Computed values

* zinc-blende SiGe (space group F-43m), vacancy of Si, an ordered alloy, charge -3, spin 1/2, about C2v symmetry, nucleus: Ge with 4 Si at 2.41 to 2.43 Å, 4.18 Å from the atom with the most spin, mean of 2 alike: DFT-HSE06 (remark: rough, as it's sensitive to the k-mesh; the isotropic part lacks core polarization) isotropic ⁷³Ge hyperfine coupling a -11.5 MHz, axial ⁷³Ge hyperfine coupling b (A∥ = a + 2b) -1.72 MHz
* surface-fluorinated monoclinic HfO2(001) bearing 7.6 bridging fluorine atoms per square nanometer, Cl atom (bonded to Hf; one of 2 alike) of intact adsorbed HfCl4, coverage 0.95 per nm²: HSE06 ΔSCF on r2SCAN+rVV10 geometries (remark: its lab check passed, but had no case like this; one of several forms of this termination; the surface is metastable, as it has a lower form) core-level Cl 2p3/2 binding energy (from the vacuum level of the adsorbate-free surface, calibrated to one measured line) 204.30 eV
* gaseous WCp, name: (cyclopentadienyl)tungsten: PBE0-D3(BJ)//ωB97X-D3(BJ) (remark: not checked against measurements; a ground state's spin is unsure; a structure keeps a stray imaginary mode) vertical ionization energy 6.18 eV, vertical electron affinity 0.64 eV, adiabatic electron affinity 0.68 eV
* the gas-phase dissociative ionization e⁻ + CHFBrI → CHBrI⁺ + F + 2 e⁻: CCSD(T)//ωB97X-D3(BJ) thermochemical threshold energy at 0 K 12.37 eV
* amorphous In-Ga oxide (In:Ga = 1:5), Ga atom (neighbours O at 1.87, 1.91, 2.00 and 2.09 Å; H at 1.59 Å; nearest metal Ga at 3.01 Å; 1.59 Å from the defect) at an O vacancy holding two H (charge 0; as two H on metals; the missing O was bonded to 1 In and 3 Ga; nearest metals Ga at 2.1 Å, Ga at 2.1 Å, In at 2.3 Å, Ga at 2.8 Å and In at 3.5 Å): LAK on r2SCAN geometries (remark: such values missed their lab check; a learned potential made the glass) quadrupole coupling C_Q of ⁷¹Ga -26.3 MHz, field-gradient asymmetry η 0.11
* sapphire (aluminium oxide), Zn interstitial defect, charge +2, no free-carrier scattering, 1e20 defects/cm³, averaged over directions: r2SCAN + T-matrix and Boltzmann transport (remark: this method missed its lab check on dopants that give free carriers; the defect's scattering is probably a little low) lattice thermal conductivity at 200 K 48.1 W/(m K), lattice thermal conductivity at 400 K 21.7 W/(m K), lattice thermal conductivity at 600 K 14.9 W/(m K)
* gaseous AlMe2(OEt), name: ethoxodimethylaluminium: ωB97X-D3(BJ) Hirshfeld charge on the Al atom 0.61 e, Hirshfeld charge on each methyl ligand -0.18 e, Hirshfeld charge on the ethoxo ligand -0.25 e
* ZnSe (zinc(II) selenide) (space group F-43m), Ga substituting for Zn at the (111) coherent twin boundary, a rotation twin, charge +1: DFT-r2SCAN Bader charge of Ga (on the site nearest the fault plane) 1.11 e, distance from Ga to its nearest atom (on the site nearest the fault plane) 2.436 Å, Bader charge of Ga (far from the fault) 1.11 e, distance from Ga to its nearest atom (far from the fault) 2.434 Å
* reaction Mo(CH3NCH2)(N(CH3)2)3* → Mo(N(CH3)2)3* + CH3NCH2* on Mo/N-terminated β-Mo2N(001): rev-vdW-DF2 (remark: this method missed its lab check) activation barrier from the adsorbed reactant 0.49 eV
* the aqueous cleavage of the Si-Si bond of SiH(SiH3)2-SiH3 (a cluster model of silicon) by water (helped by ethylenediamine), 3 further explicit waters, etchant at 1 mol/L, associative path: LC-ωPBE-D3(BJ)/SMD//B3LYP-D4 (remark: this method missed its lab check) Gibbs energy of the reactant complex relative to the separated reactants (25 °C) 20.8 kJ/mol, Gibbs energy of the first transition state relative to the separated reactants (Si-O forms, 25 °C) 72.1 kJ/mol, Gibbs energy of the first intermediate relative to the separated reactants (adduct, 25 °C) 61.3 kJ/mol, Gibbs energy of the second transition state relative to the separated reactants (Si-Si breaks and H transfer, 25 °C) 84.9 kJ/mol, Gibbs energy of the second intermediate relative to the separated reactants (with the bond broken and a new group on the center, 25 °C) 80.2 kJ/mol, Gibbs energy of the third transition state relative to the separated reactants (H transfer, 25 °C) 87.6 kJ/mol
* layered hexagonal (held flat) GaN with Zn on 25% of the cation sites and Si on 25% of the cation sites, stress-free, one quasi-random Ga24Zn12Si12N48 cell: r2SCAN+rVV10 volume per cation site 21.27 Å³, c/a ratio 1.426
* dissociative electron capture by gaseous RuO2F2 to give RuO2F + F⁻: B2GP-PLYP-D3(BJ)//ωB97X-D3(BJ) (remark: not checked against measurements) thermochemical threshold energy at 0 K -0.19 eV
* abstraction reaction TiF4 + SiH3 → TiF3 + SiH3F in the gas phase: CCSD(T)//ωB97X-D3(BJ) (remark: the same calculation in ωB97M-V missed its lab check on transition metals' reaction enthalpies) reaction enthalpy at 298 K -82.9 kJ/mol
* NH2/OH/NH-terminated amorphous Si2N2O (1.7, 3.4 and 3.4 groups/nm², respectively), reaction AsH3 → AsH2* + H* (with the H going to the surface's N or O, opening one of the surface's Si-N bonds), 1.18 nm² cell: optB88-vdW//r2SCAN+rVV10 (remark: not checked against measurements; its edge-sharing tetrahedra may be unusually reactive; one patch of a glass that a learned potential made; the slab has a lower form) reaction energy (from the separated reactants to the adsorbed products, with the surface annealed) -0.20 eV
* HCl adsorbed on α-cristobalite SiO2(101) with 4.9 Si-H per nm², coverage 0.61 per nm², intact: HSE06-D3//r2SCAN+rVV10 (remark: not checked against measurements) adsorption energy (negative if bound) -0.27 eV
* Co/Si-terminated CoSi(100) with one Co atom 0.1 Å below the surface replaced by F, F relaxes off the site: BEEF-vdW on rescaled rev-vdW-DF2 geometries (remark: the same calculation in rev-vdW-DF2 missed its lab check on pure metals; the clean slab may be magnetic; metastable, as the impurity lies lower away from the site) substitution energy (F taken from gaseous HF minus ½ H2, Co returned to ferromagnetic solid Co) 0.03 eV